1. monoclinic iron cobalt rhodium arsenide FeCo3Rh4As8 (Cm, No. 8): HSE (remark: doubtful: it includes the strain energy of another functional's geometry) formation energy from the elements -0.31 eV atom⁻¹
2. rhombohedral Sc3Rh4Cu intermetallic (R-3m, No. 166), (10-10) facet, 3.8 Å thick film: r²SCAN work function Φ 3.71 eV
3. rhombohedral In7PAs4Sb2 (R3m, No. 160), point defect V_{In} (q = 0) (site 7 of 7), 42-atom supercell, referenced to the pure elements: BEEF-vdW (remark: doubtful: it includes the strain energy of another functional's geometry) ΔEf 3.53 eV
4. orthorhombic Ba2SrAg12 intermetallic (Fmmm, No. 69): r²SCAN mean density of states in a window of roughly ±0.4 eV centred on EF 0.315 states/eV per atom, energy of mixing ΔE_mix (reference states: SrAg4 and BaAg4, both in space group I4/mmm) 4.020 meV atom⁻¹
5. monoclinic Pt3Pd7 intermetallic (C2/m, No. 12): HSEsol mean density of states in a window of roughly ±0.2 eV centred on EF 1.284 states/eV per atom
6. tetragonal Sc5AuAl4 intermetallic (P4/mmm, No. 123), point defect V_{Sc} (q = 0) (site 2 of 3), 40-atom supercell, referenced to the pure elements: HSE (remark: doubtful: it includes the strain energy of another functional's geometry) ΔEf 1.13 eV
7. M-type gadolinium tantalate (C2/c, No. 15), point defect Cl_{O} (4-fold site), 1-in-16 replacement: GGA-PBEsol ΔE_sub 4.84 eV
8. monoclinic In2Ga3As3Sb2 (Cm, No. 8): PET-OMat-S (machine-learned potential) formation energy from the elements -0.20 eV atom⁻¹
9. RbHgTlCl6 (P312), (11-20) surface, 13.6 Å film: HISS theoretical minimum direct energy gap 4.146 eV
10. triclinic magnesium cadmium zinc oxide MgCd2ZnO4 (P1, No. 1), point defect V_{Mg} (q = 0), 32-atom supercell, referenced to the pure elements: GGA-PBEsol (remark: doubtful: it relaxed to a cell whose proportions differ from the given one's by over 8%) ΔEf 8.42 eV
11. cubic Pd3In intermetallic (Pm-3m, No. 221), point defect Sn_{In}, 1-in-8 replacement: GGA-PBEsol mean density of states in a window of roughly ±0.4 eV centred on EF 0.736 states/eV per atom
12. tetragonal VGa3 intermetallic (I4/mmm, No. 139), (100) facet, 3.7 Å thick film: WC magnetization M 0.61 Bohr magnetons per atom